SevenNet-l3i5 (machine-learned potential) predicts that ordered Ca₀.₂₅Sr₀.₇₅S (No. 123) has an isotropic shear modulus μ (Hill approximation) of 28.05 GPa, an E_Hill of 70.92 GPa, an elastic constant C11 of 85.24 GPa, an elastic constant C12 of 40.53 GPa, an elastic constant C13 of 24.00 GPa and an elastic constant C33 of 103.3 GPa.
PET-OMat-S (machine-learned potential) gives InAl₂P₂N (No. 119) an isotropic shear modulus μ (Hill approximation) of 43.75 GPa, an E_Hill of 113.2 GPa, an elastic constant C11 of 164.3 GPa, an elastic constant C12 of 52.74 GPa, an elastic constant C13 of 72.15 GPa and an elastic constant C33 of 109.7 GPa.
PET-OMat-S (machine-learned potential) predicts that ordered AlAs₀.₂₅Sb₀.₇₅ (No. 156) has an isotropic shear modulus μ (Hill approximation) of 29.24 GPa, an E_Hill of 73.72 GPa, an elastic constant C11 of 92.46 GPa, an elastic constant C12 of 34.96 GPa, an elastic constant C13 of 24.32 GPa and an elastic constant C33 of 109.9 GPa.
DFT-PBEsol predicts that Rb₅CuO₂Te (No. 123) has an isotropic shear modulus μ (Hill approximation) of 9.38 GPa, an E_Hill of 24.67 GPa, an elastic constant C11 of 40.48 GPa, an elastic constant C12 of 8.82 GPa and an elastic constant C13 of 14.21 GPa.
SevenNet-l3i5 (machine-learned potential) predicts that CuNiGe₄ (No. 166) has an isotropic shear modulus μ (Hill approximation) of 9.96 GPa, an E_Hill of 28.78 GPa, an elastic constant C11 of 97.52 GPa, an elastic constant C12 of 80.10 GPa, an elastic constant C13 of 81.50 GPa and an elastic constant C33 of 101.2 GPa.
SevenNet-l3i5+D3(BJ) (machine-learned potential) gives yttrium niobate (No. 13) an isotropic shear modulus μ (Hill approximation) of 61.62 GPa, an E_Hill of 162.4 GPa, a highest zone-center phonon frequency of the computed cell of 781.1 1/cm, a polycrystalline Poisson's ratio ν (Hill average) of 0.318, a polycrystalline longitudinal elastic wave velocity v_l of 6.487 km s⁻¹ and a polycrystalline shear wave velocity of 3.352 km s⁻¹.
DFT-PBEsol predicts that SbInF₆ (No. 148) has an isotropic shear modulus μ (Hill approximation) of 13.06 GPa, an E_Hill of 25.96 GPa, an elastic constant C11 of 24.04 GPa, an elastic constant C12 of -10.89 GPa and an elastic constant C13 of 8.57 GPa.
PET-OMat-S (machine-learned potential) gives lithium zinc nitride (No. 160) an isotropic shear modulus μ (Hill approximation) of 22.58 GPa, an E_Hill of 58.56 GPa, an elastic constant C11 of 75.21 GPa, an elastic constant C12 of 42.24 GPa, an elastic constant C13 of 18.22 GPa and an elastic constant C33 of 126.6 GPa.
PET-MAD-S 1.6 (machine-learned potential) gives ZnCd₅S₂Te₄ (No. 156) an isotropic shear modulus μ (Hill approximation) of 15.96 GPa, an E_Hill of 42.80 GPa, an elastic constant C11 of 66.79 GPa, an elastic constant C12 of 33.47 GPa, an elastic constant C13 of 30.78 GPa and an elastic constant C33 of 79.47 GPa.
PET-OMAD-S+D3(BJ) (machine-learned potential) gives CdTiSeO₆ (No. 149) an isotropic shear modulus μ (Hill approximation) of 51.93 GPa, an E_Hill of 138.0 GPa, an elastic constant C11 of 282.0 GPa, an elastic constant C12 of 148.5 GPa, an elastic constant C13 of 75.33 GPa and an elastic constant C33 of 147.1 GPa.
PET-OMAD-S+D3(BJ) (machine-learned potential) predicts that HfSn₂S₄Se₂ (No. 8) has an isotropic shear modulus μ (Hill approximation) of 25.44 GPa, an E_Hill of 63.76 GPa, a highest zone-center phonon frequency of the computed cell of 324.6 1/cm, an E_mix (ref. Sn₃S₄Se₂ and Hf₃S₄Se₂, both Cm) of 43.15 meV atom⁻¹ and a polycrystalline Poisson's ratio ν (Hill average) of 0.253.
PET-OMat-S (machine-learned potential) predicts that TaRh2Ni (P4/mmm) has an isotropic shear modulus μ (Hill approximation) of 118.5 GPa, an E_Hill of 305.6 GPa, an elastic constant C11 of 347.6 GPa, an elastic constant C12 of 168.0 GPa, an elastic constant C13 of 200.6 GPa and an elastic constant C33 of 353.6 GPa.
MACE-MPA-0 (machine-learned potential) gives YGe₂TaO₈ (No. 119) an isotropic shear modulus μ (Hill approximation) of 75.62 GPa, an E_Hill of 199.8 GPa, an elastic constant C11 of 309.4 GPa, an elastic constant C12 of 74.47 GPa, an elastic constant C13 of 131.6 GPa and an elastic constant C33 of 418.3 GPa.
SevenNet-l3i5 (machine-learned potential) gives Ta₂IrAl₃ (No. 194) an isotropic shear modulus μ (Hill approximation) of 58.06 GPa, an E_Hill of 157.6 GPa, an elastic constant C11 of 259.0 GPa, an elastic constant C12 of 141.2 GPa, an elastic constant C13 of 143.8 GPa and an elastic constant C33 of 283.6 GPa.
SevenNet-0 (machine-learned potential) gives VTaC (No. 11) an isotropic shear modulus μ (Hill approximation) of 70.65 GPa, an E_Hill of 187.4 GPa, a polycrystalline Poisson's ratio ν (Hill average) of 0.327, a polycrystalline longitudinal elastic wave velocity v_l of 5.103 km s⁻¹, a polycrystalline shear wave velocity of 2.590 km s⁻¹ and a Debye temperature derived from elastic moduli of 369.3 K.
PET-OMAD-S (machine-learned potential) gives Sc2Tl2SSe3 (P3m1) an isotropic shear modulus μ (Hill approximation) of 25.90 GPa, an E_Hill of 65.96 GPa, an elastic constant C11 of 79.31 GPa, an elastic constant C12 of 29.29 GPa, an elastic constant C13 of 32.16 GPa and an elastic constant C33 of 92.06 GPa.
DFT-PBEsol gives ordered Zn₀.₅Hg₀.₅S₀.₂₅Se₀.₇₅ (No. 156) an isotropic shear modulus μ (Hill approximation) of 19.55 GPa, an E_Hill of 52.79 GPa, an elastic constant C11 of 82.01 GPa, an elastic constant C12 of 46.80 GPa, an elastic constant C13 of 40.88 GPa and an elastic constant C33 of 110.0 GPa.
GFN1-xTB (tight binding) predicts that ScAl₄P₅ (No. 82) has an isotropic shear modulus μ (Hill approximation) of 28.67 GPa, an E_Hill of 75.84 GPa, an elastic constant C11 of 101.0 GPa, an elastic constant C12 of 52.30 GPa, an elastic constant C13 of 59.47 GPa and an elastic constant C33 of 96.98 GPa.
MACE-MPA-0+D3(BJ) (machine-learned potential) predicts that Rb₄AuI₂Cl (No. 10) has an isotropic shear modulus μ (Hill approximation) of 6.28 GPa, an E_Hill of 16.41 GPa, a polycrystalline Poisson's ratio ν (Hill average) of 0.306, a polycrystalline longitudinal elastic wave velocity v_l of 2.354 km s⁻¹, a polycrystalline shear wave velocity of 1.243 km s⁻¹ and a Debye temperature derived from elastic moduli of 118.8 K.
EAM (force field) predicts that W₃Ni₂ (No. 12) has an isotropic shear modulus μ (Hill approximation) of 91.51 GPa, an E_Hill of 236.5 GPa, a polycrystalline Poisson's ratio ν (Hill average) of 0.292, a polycrystalline longitudinal elastic wave velocity v_l of 4.508 km s⁻¹, a polycrystalline shear wave velocity of 2.443 km s⁻¹ and a Debye temperature derived from elastic moduli of 332.9 K.
DFT-PBEsol gives Mg₃Zn₃Se₄Te₂ (No. 156) an isotropic shear modulus μ (Hill approximation) of 18.57 GPa, an E_Hill of 49.60 GPa, an elastic constant C11 of 81.97 GPa, an elastic constant C12 of 37.32 GPa and an elastic constant C13 of 31.87 GPa.
PET-MAD-S 1.6 (machine-learned potential) gives Ta₅VPd₄ (No. 65) an isotropic shear modulus μ (Hill approximation) of 50.29 GPa, an E_Hill of 137.9 GPa, a highest zone-center phonon frequency of the computed cell of 253.1 1/cm, an E_mix (ref. Ta₃Pd₂ and V₃Pd₂, both I4/mmm) of 5.450 meV atom⁻¹, a polycrystalline Poisson's ratio ν (Hill average) of 0.371 and a polycrystalline longitudinal elastic wave velocity v_l of 4.175 km s⁻¹.
DFT (LDA) predicts that PoGa₂Te₄ (No. 87) has an isotropic shear modulus μ (Hill approximation) of 20.27 GPa, an E_Hill of 47.98 GPa, an elastic constant C11 of 53.01 GPa, an elastic constant C12 of 4.22 GPa and an elastic constant C13 of 11.94 GPa.
SevenNet-l3i5 (machine-learned potential) predicts that Ba₅SrTe₂Se₄ (No. 12) has an isotropic shear modulus μ (Hill approximation) of 14.60 GPa, an E_Hill of 38.06 GPa, a polycrystalline Poisson's ratio ν (Hill average) of 0.304, a polycrystalline longitudinal elastic wave velocity v_l of 3.268 km s⁻¹, a polycrystalline shear wave velocity of 1.735 km s⁻¹ and a Debye temperature derived from elastic moduli of 171.1 K.